1. YbNiGa4 in Cmcm, #63: r2SCAN electrons per atom (filled shells, Yb 5d) 2.2, band centre from the Fermi level (filled shells, Yb 5d) -3.73 eV, electrons per atom (filled shells, Yb 4f) 13.7, band centre from the Fermi level (filled shells, Yb 4f) -0.46 eV, electrons per atom (filled shells, Ni 3d) 8.9, band centre from the Fermi level (filled shells, Ni 3d) -2.34 eV
2. Mn8N in P4_2/mnm, #136: r2SCAN electrons per atom (filled shells, Mn 3d) 5.5, band centre from the Fermi level (filled shells, Mn 3d) -3.47 eV, electrons per atom (filled shells, N 2p) 4.4, band centre from the Fermi level (filled shells, N 2p) -5.59 eV